Compound	Space group	Functional	Result
Sn2Mg6Ge	P-3m1, no. 164	DFT (r2SCAN)	electron effective mass for density of states calculations 0.90 m_e; effective DOS Nc (T = 300 K) 2.2e+19 cm⁻³; E_CB2 − E_CB1 0.07 eV; hole eff. mass 0.30 m_e; valence-band density-of-states effective mass 0.92 m_e; Nv at 300 K 2.2e+19 cm⁻³
MgLaRbSe3	Cmcm, no. 63	r2SCAN+rVV10	electron effective mass for density of states calculations 0.82 m_e; effective DOS Nc (T = 300 K) 1.9e+19 cm⁻³; E_CB2 − E_CB1 0.21 eV; hole eff. mass 2.4 m_e; valence-band density-of-states effective mass 6.5 m_e; Nv at 300 K 4.1e+20 cm⁻³
double perovskite MoLa2LiO6	-	r2SCAN+U	electron effective mass for density of states calculations 2.9 m_e; effective DOS Nc (T = 300 K) 1.2e+20 cm⁻³; energy of the next same-spin conduction band above the lowest conduction band 0.00 eV; energy separation to the opposite-spin conduction band minimum 0.46 eV; hole eff. mass 9.7 m_e; valence-band density-of-states effective mass 6.9 m_e
Cd3AsI2Br	Pm, no. 6	r2SCAN+rVV10	electron effective mass for density of states calculations 0.18 m_e; effective DOS Nc (T = 300 K) 1.9e+18 cm⁻³; E_CB2 − E_CB1 1.01 eV; hole eff. mass 0.44 m_e; valence-band density-of-states effective mass 0.89 m_e; Nv at 300 K 2.1e+19 cm⁻³
CsSCN (caesium thiocyanate)	Pnma, no. 62	r2SCAN+rVV10	electron effective mass for density of states calculations 2.9 m_e; effective DOS Nc (T = 300 K) 1.2e+20 cm⁻³; E_CB2 − E_CB1 0.00 eV; hole eff. mass 4.8 m_e; valence-band density-of-states effective mass 12 m_e; Nv at 300 K 1.1e+21 cm⁻³
NpBi2YO8	Cmmm, no. 65	DFT (r2SCAN)	electron effective mass for density of states calculations 33 m_e; effective DOS Nc (T = 300 K) 4.8e+21 cm⁻³; E_CB2 − E_CB1 0.54 eV; hole eff. mass 1.4 m_e; valence-band density-of-states effective mass 1.5 m_e; Nv at 300 K 4.8e+19 cm⁻³
Ag2HgGeSe2S2	Fmm2	r2SCAN+rVV10	electron effective mass for density of states calculations 0.064 m_e; effective DOS Nc (T = 300 K) 4.1e+17 cm⁻³; E_CB2 − E_CB1 2.39 eV; hole eff. mass 0.75 m_e; valence-band density-of-states effective mass 2.0 m_e; Nv at 300 K 7.3e+19 cm⁻³
CsCrO3F	Cc	DFT (r2SCAN)	electron effective mass for density of states calculations 11 m_e; effective DOS Nc (T = 300 K) 9.6e+20 cm⁻³; E_CB2 − E_CB1 0.00 eV; hole eff. mass 9.9 m_e; valence-band density-of-states effective mass 7.7 m_e; Nv at 300 K 5.4e+20 cm⁻³
Rb2BaPt2(CN)8	P4/mmm	DFT (r2SCAN)	electron effective mass for density of states calculations 0.64 m_e; effective DOS Nc (T = 300 K) 1.3e+19 cm⁻³; E_CB2 − E_CB1 2.54 eV; hole eff. mass 0.78 m_e; valence-band density-of-states effective mass 5.3 m_e; Nv at 300 K 3e+20 cm⁻³
Cs3Tb3PuS8	R-3m	r2SCAN+rVV10	electron effective mass for density of states calculations 6.2 m_e; effective DOS Nc (T = 300 K) 3.9e+20 cm⁻³; energy of the next same-spin conduction band above the lowest conduction band 0.09 eV; energy separation to the opposite-spin conduction band minimum 1.14 eV; hole eff. mass 1.9 m_e; valence-band density-of-states effective mass 2.2 m_e
Tl4KI5	Immm, no. 71	r2SCAN+rVV10	electron effective mass for density of states calculations 1.1 m_e; effective DOS Nc (T = 300 K) 3e+19 cm⁻³; E_CB2 − E_CB1 0.13 eV; hole eff. mass 0.62 m_e; valence-band density-of-states effective mass 1.0 m_e; Nv at 300 K 2.5e+19 cm⁻³
AgGdRaS3	C2/m, no. 12	r2SCAN+rVV10	electron effective mass for density of states calculations 0.54 m_e; effective DOS Nc (T = 300 K) 1e+19 cm⁻³; energy of the next same-spin conduction band above the lowest conduction band 0.45 eV; hole eff. mass 0.83 m_e; valence-band density-of-states effective mass 1.4 m_e; Nv at 300 K 4.2e+19 cm⁻³